| Compound | Space group | System | Method | Remark | Result | observed |
|---|---|---|---|---|---|---|
| orthorhombic TaTiSi₂ | Cmmm, no. 65 | neutral missing Ta atom (VTa), supercell of 32 atoms | GGA-PBE | - | mean radial shift ⟨Δr⟩ of the defect's first neighbours (negative if inward) -0.121 Å; greatest distance moved by any host atom 0.280 Å | - |
| rhombohedral MgAu₂PbSn₂ | R3m, no. 160 | (11-20) surface plane, 4.6 Å thick layer | GGA-PBEsol | - | surface formation energy 0.7 J/m^2 | - |
| monoclinic WO₃ | P2₁/c, no. 14 | - | optB86b-vdW | - | calculated largest energy gap near the Fermi level 1.567 eV; calculated occupied-unoccupied gap 1.567 eV | WO3 (phase not stated): band gap = 2.7 eV (indirect, approximate) |
| orthorhombic Hf₂Ti₂CN | Cmmm, no. 65 | (0 1 0) surface plane, 11.4 Å thick layer | GGA-PBE | - | electronic density of states near the Fermi level (within about 0.2 eV) 0.817 states/eV per atom | - |
| B1 SrTe | - | (1 1 0) surface plane, 4.7 Å thick layer | GGA-PBEsol | - | mean nearest-neighbor separation 3.139 Å; film thickness measured between the outermost atomic centers 2.559 Å; min. internuclear distance 3.139 Å | - |
| rhombohedral ordered SnSe₀.₅Te₀.₅ | R-3m, no. 166 | As substituting for Se (AsSe), 1 out of 7 | GGA-PBE | - | calculated occupied-unoccupied gap 0.000 eV | - |
| TaNbMoSi6 | P2 | neutral Nb-on-Si antisite (next to 1 Mo, 3 Nb, 9 Si and 1 Ta), 36-atom cell | GGA-PBE | - | electronic density of states near the Fermi level (within about 0.4 eV) 0.320 states/eV per atom | - |
| tetragonal AlSb | I-4m2, no. 119 | (1 0 0) surface plane, 21.7 Å thick layer | GGA-PBEsol | - | electronic density of states near the Fermi level (within about 0.2 eV) 0.350 states/eV per atom | - |
| ε-InSe | P-6m2, no. 187 | 2D form, number of layers: 3 | HSE06@PBE | - | ionization potential (IP) 5.8 eV | - |
| Hf2ZrTiS8 | C2/m | sheet, 1 layer | PBE+D3(BJ) | - | E_form -1.5 eV atom⁻¹ | - |
| bulk Janus 3R-MoSSe | - | 2D form, number of layers: 2 | PBE+D3(BJ) | doubtful | ionization potential (IP) 5.8 eV | - |
| orthorhombic ordered Hf₀.₅Zr₀.₅Si₀.₅Ge₀.₅ | Pmn2₁, no. 31 | - | GGA-PBEsol | - | a-axis lattice constant 3.820 Å; b lattice parameter 6.938 Å; unit-cell edge length c 5.285 Å; mass per unit volume 8.783 g/cm^3; mean nearest-neighbor separation 2.621 Å; mean interatomic distance between zirconium and its 7 nearest neighbouring atoms 2.785 Å | - |
| rhombohedral ordered GaP₀.₅As₀.₅ | R3m, no. 160 | neutral Ga on the P site (GaP) (site 2 of 2), supercell size: 32 atoms, reference: pure elements | rSCAN | doubtful: it includes the strain energy of another functional's geometry | E_form 2.5 eV | - |
| cubic Li₂ZnGe | F-43m, no. 216 | (1 1 0) surface plane, 8.6 Å thick layer | LDA | doubtful: it includes the strain energy of another functional's geometry | surface formation energy 1.0 J/m^2 | - |
| elpasolite Rb₂NaCoF₆ | - | (1 1 0) surface plane, 6.1 Å thick layer | rSCAN | - | CBM depth below vacuum 5.4 eV | - |
| NbW | Cmmm | - | GGA-PBE | - | a-axis lattice constant 3.230 Å; b lattice parameter 4.574 Å; unit-cell edge length c 4.588 Å; mass per unit volume 13.56 g/cm^3; mean nearest-neighbor separation 2.800 Å; min. internuclear distance 2.800 Å | - |